First-principles data

compound	system	method	remark	result
a free-standing (111) film of 5 cation layers cut from polar orthorhombic (Pca21) ZrO2	polar axis c, with 5 H2O taken up on each face per 46 Å² cell	r²SCAN+rVV10	not checked against measurements	change from the bulk in the spacing between cation layers 1 and 2 (counted from the polarization's positive face) 1.0 %; change from the bulk in the spacing between cation layers 2 and 3 (counted from the polarization's positive face) 0.8 %; change from the bulk in the spacing between cation layers 3 and 4 (counted from the polarization's positive face) 0.7 %; change from the bulk in the spacing between cation layers 4 and 5 (counted from the polarization's positive face) 0.3 %
a free-standing (111) film of 5 cation layers cut from polar orthorhombic (Pca21) Hf0.5Zr0.5O2	polar axis c, Hf and Zr in alternate planes, with 1 × (Cl⁻ added on the positive face and H⁺ added on the negative face) per 45 Å² cell	r²SCAN+rVV10	not checked against measurements	change from the bulk in the spacing between cation layers 1 and 2 (counted from the polarization's positive face) 0.1 %; change from the bulk in the spacing between cation layers 2 and 3 (counted from the polarization's positive face) -0.2 %; change from the bulk in the spacing between cation layers 3 and 4 (counted from the polarization's positive face) 0.1 %; change from the bulk in the spacing between cation layers 4 and 5 (counted from the polarization's positive face) -0.4 %
free-standing (100) slab of tetragonal (P42/nmc) HfO2 with 8 cation layers	indexing cell 3.6 Å × 3.6 Å × 5.2 Å, NH3 uptake of 3 per 37 Å² per side	r²SCAN+rVV10	not checked against measurements; some molecules are loosely bound and turn easily; sensitive to the arrangement of H	change from the bulk in the spacing between cation layers 1 and 2 (counted from the face with the higher vacuum level) -14.4 %; change from the bulk in the spacing between cation layers 2 and 3 (counted from the face with the higher vacuum level) 10.2 %; change from the bulk in the spacing between cation layers 3 and 4 (counted from the face with the higher vacuum level) -5.5 %; change from the bulk in the spacing between cation layers 4 and 5 (counted from the face with the higher vacuum level) 5.1 %; change from the bulk in the spacing between cation layers 5 and 6 (counted from the face with the higher vacuum level) -5.9 %; change from the bulk in the spacing between cation layers 6 and 7 (counted from the face with the higher vacuum level) 11.2 %